formula, symmetry, case, method, true tensile stress (at 15% tensile strain) [GPa], true tensile stress (at 16.2% tensile strain) [GPa], true tensile stress (at 17.5% tensile strain) [GPa]
InP, F-43m, "periodically ordered alloy containing 1 Al_In per 8 In lattice sites, In7AlP8 (F-43m), uncharged cell, stretched in the [111] direction with all other strains free to relax", RPBE, 9.78, 9.68, 9.36